formula, space group, system, method, remark, result
γ-MnS, No. 186, "spiral magnetic structure, 90° turn angle", rev-vdW-DF2, -, magnetic moment 0.00 Bohr magnetons per atom
Li2HfZr3N6, No. 8, -, PBEsol, -, V/N 11.6 Å^3/atom
Mg2Sc2O5, No. 194, -4.5% [1-100] uniaxial strain, SevenNet-l3i5 (machine-learned potential), -, elastic strain energy 10.71 meV atom⁻¹; uniaxial stress (tension positive) -5.721 GPa
Sn3Ge2Si7, Cm, +1.2% uniaxial strain along [001], GFN1-xTB (tight binding), -, elastic strain energy 0.793 meV atom⁻¹; uniaxial stress (tension positive) 0.645 GPa
Zn6STe5, No. 156, -, rSCAN, -, median ħω of optical transitions 4.943 eV
NbPd2, No. 71, "biaxial ε_∥ = -1.2%, (001) plane", rMS-RPBEl, -, density of states within about 0.2 eV of the Fermi energy 0.608 states/eV per atom; mean Fermi velocity ⟨v_F⟩ 5.626 10⁵ m/s
Nb2GeSe2, No. 166, -3.6% [1-100] uniaxial strain, rev-vdW-DF2, -, V/N 20.3 Å^3/atom
K4CdCl6, No. 167, "(0001) plane strained biaxially by +3%, remaining dimensions unchanged", HSE06, -, calculated energy gap 5.32 eV
SrCu, P63/mmc, -, HSE06, -, V/N 32.2 Å^3/atom
Pt5Ti2Al7, No. 65, -, BEEF-vdW, -, V/N 15.1 Å^3/atom
BaPdO3, No. 194, -, SCAN, -, V/N 14.7 Å^3/atom
Cd5ZnSSe5, No. 156, -, GLLB-SC, -, effective mass of electrons 0.11 m₀
C7BrF4N, No. 33, at 2 GPa, rVV10, -, calculated energy gap 2.88 eV
La5As4Bi, I4/mmm, -, revTPSS, -, ΔH_f -1.47 eV/atom
GeCl4, No. 121, at 6 GPa, rVV10, doubtful, m_h* (harmonic average over directions) 1.401 m₀
CrAsS4, C2/m, started as C2, PBEsol+DMFT, -, calculated energy gap 1.18 eV
Zr4Rh4SbAs3, P-43m, -2.25% uniaxial strain along [001], PBEsol+DMFT, -, largest screened d-shell local moment in the paramagnetic phase 0.013 μ_B; largest unscreened (instantaneous) d-shell local moment 1.186 μ_B
Ba2BiSbO6, C2/m, -, LAK, doubtful, effective mass of electrons 0.36 m₀
Si2Ge, No. 194, lattice fixed to that of Ni2Ge, LAK, -, density of states within about 0.2 eV of the Fermi energy 0.369 states/eV per atom
TlHBr2, No. 140, sheared by +3% between the [110] and [001] axes, HSEsol, -, calculated minimum direct energy gap 3.311 eV; m_h* (harmonic average over directions) 0.595 m₀
K2BaMnV2O8, No. 164, "biaxial ε_∥ = -2%, (11-20) plane", HSE12, -, magnetic moment 0.36 Bohr magnetons per atom
BaPtN, No. 131, sheared by +2.25% between the [100] and [001] axes, BEEF-vdW, -, density of states within about 0.2 eV of the Fermi energy 0.328 states/eV per atom; elastic strain energy 1.032 meV atom⁻¹; shear component of the stress tensor 0.677 GPa
Co2Cu3In5, No. 156, at 12 GPa, SevenNet-l3i5 (machine-learned potential), -, V/N 16.0 Å^3/atom
PdSe, No. 194, -, rVV10, doubtful, mean Fermi velocity ⟨v_F⟩ 4.584 10⁵ m/s